Computed values

- monoclinic hafnium oxide, pair made of a Ba-on-Hf substitution and a Sn-on-Hf substitution (BaHf–SnHf), charge -1, spin 1/2, about C1 symmetry, nucleus: O with 1 O at 2.04 Å and 3 Hf at 2.11 to 2.23 Å, with the most spin: HSE oxygen-17 hyperfine interaction tensor eigenvalue closest to zero 11.1 MHz, ¹⁷O A-tensor eigenvalue of intermediate magnitude 12.1 MHz, principal component of A(¹⁷O) with the largest absolute value -256 MHz, core-polarization contribution to the ¹⁷O isotropic hyperfine coupling constant 76.7 MHz
- α-quartz silica in P3_221, pair made of a Hf-on-Si substitution and a N-on-O substitution (HfSi–NO), charge +1, spin 1, about C1 symmetry, nucleus: O with 2 Si at 1.59 to 1.62 Å, 2.72 Å from the atom with the most spin: HSE oxygen-17 hyperfine interaction tensor eigenvalue closest to zero 1.20 MHz, ¹⁷O A-tensor eigenvalue of intermediate magnitude 2.40 MHz, principal component of A(¹⁷O) with the largest absolute value -6.11 MHz, core-polarization contribution to the ¹⁷O isotropic hyperfine coupling constant 2.39 MHz